Within HISS, the Si dangling bond backed by Si_2O, with added OH, in the interface region of HfSiO4 on a Si(001) substrate (0.6 Å into the Si from interface 2, the lower (001) face of Si against HfSiO4) (remark: one site in one model; the site was built around H, so may be tight; a lower structure may be missing; not checked against measurements) is found to have a passivation reaction energy (negative if exothermic) exchanging atoms with O2 molecules and H2 molecules (Fermi level at mid-gap of Si) of -4.74 eV and a passivation reaction energy (negative if exothermic) from H2O, releasing 1/2 H2 (Fermi level at mid-gap of Si) of -1.98 eV.
Within RPBE//rev-vdW-DF2, SiH3Cl* → SiH2Cl* + H* on Br-precovered, Si-terminated TaSi2(10-12) (7.9 Br/nm²) (1.53 nm² cell) (remark: not checked against measurements; the surface itself rearranges; an adsorbed state may be short-lived; the layer rearranges into a higher form than its reference, and a lower one may exist; the layer has a lower arrangement that the search missed; may include a further rebuilding of the surface) is found to have a reaction energy (each species adsorbed separately) of 0.94 eV.